According to r²SCAN, SnGeSi8 (Imm2) (+1% uniaxial strain along [001]) has a calculated direct band gap of 0.474 eV.